Computed values

We ran r2SCAN on Fr2OsO2F4 (C2/m) and found that its zz component of the F electric-field-gradient tensor in its principal axis system is 16.1 ×10²¹ V/m² and its asymmetry parameter η of the F EFG tensor is 0.19.